formula & symmetry & case & theory & remark & result \\
\hline
MnCu$_{3}$Fe$_{6}$Al$_{6}$ & #5 & - & DFT-PBEsol & - & DOS near E$_{F}$ (about ±0.4 eV) 0.986 states/eV per atom; DOS spin polarization near E$_{F}$ -3.06 %; maximum spin magnetic moment on a single atom 1.944 Bohr magnetons; Mn$_{2}$Fe$_{3}$Al$_{3}$–Cu$_{2}$Fe$_{3}$Al$_{3}$ mixing energy (Immm endmembers as reference) 29.29 meV atom⁻¹ \\
TiGe$_{3}$O$_{8}$ & #10 & neutral native O interstitial (O$_\text{i}$), 48-atom supercell, referenced to the pure elements & SevenNet-0 (machine-learned potential) & - & defect formation energy 2.07 eV \\
Sr$_{5}$Sn$_{3}$ & #69 & neutral Sr vacancy defect (VSr) (5-fold site), 32-atom host supercell, Sn-rich regime & DFT (LDA) & doubtful: it includes the strain energy of another functional's geometry & defect formation energy 1.60 eV \\
anti-Ruddlesden-Popper Na$_{4}$OI$_{2}$ & - & (100) surface, t$_{film}$ = 4.6 Å & HISS & - & calculated band gap 3.91 eV \\
B19 MoRh & #51 & (100) surface, t$_{film}$ = 6.6 Å & DFT-r2SCAN & - & work function Φ 4.84 eV \\
FeCo$_{3}$Ni$_{8}$ & #162 & (10-10) surface, t$_{film}$ = 7.4 Å & DFT-r2SCAN & - & magnetic moment per atom 1.22 μ_B/atom \\
Sr$_{2}$Pt$_{4}$PdGa$_{3}$ & #115 & neutral Sr vacancy defect (VSr), 30-atom supercell, referenced to the pure elements & DFT-HSE06 & doubtful: it includes the strain energy of another functional's geometry & defect formation energy 3.40 eV \\
Ga$_{3}$Al$_{4}$N$_{7}$ & #166 & substitutional In on the Ga site (InGa) (site 1 of 2), doped with 11.1% indium & DFT-HSE06 & - & cell length a 2.922 Å; unit-cell edge length c 50.18 Å; average distance from the dopant site to its 6 nearest neighbors 2.188 Å; ΔV$_{atom}$/V$_{atom}$ 1.832 % \\
Co2AuSe4 & I41/amd & Cl substituting for Se, 1 in 16 & DFT-HSE06 & - & substitutional energy -0.31 eV \\
ordered Na$_{0.5}$Li$_{0.5}$RuO$_{3}$ & #5 & - & N12 & doubtful: the cell and its end members may not have kept one structure & LiRuO$_{3}$–NaRuO$_{3}$ mixing energy (C2/m endmembers as reference) 20.94 meV atom⁻¹ \\
wurtsalt ZnZrN2 & P3m1 & (11-20) surface, 9.8 Å film & HISS & - & calculated band gap 3.74 eV \\
Sc$_{6}$N$_{5}$ & #12 & neutral N vacancy defect (VN) (site 2 of 3), 33-atom host supercell, Sc-rich regime & vdW-DF3-opt2 & doubtful: it includes the strain energy of another functional's geometry & defect formation energy 0.27 eV \\